surface-fluorinated α-Al<sub>2</sub>O<sub>3</sub>(0001), 15.3 F nm⁻², reaction Al(CH3)* + F* + CH4(g) → Al(CH3)2* + HF(g) at a top Al atom (originally bonded to 3 O and 3 F), 1.37 nm² supercell
functional: r²SCAN+rVV10
remark: not checked against measurements
ligand uptake energy (negative = exothermic): 3.30 eV

a-HfO<sub>2</sub> with 6.7 F/nm², reaction Hf* + F* + HNMe2(g) → Hf(NMe2)* + HF(g) at a top Hf atom (originally bonded to 5 F and 1 O), 1.19 nm² supercell
functional: r²SCAN+rVV10
remark: not checked against measurements; one patch of a glass that a learned potential made; the surface is metastable, as it has a lower form
ligand uptake energy (negative = exothermic): 0.78 eV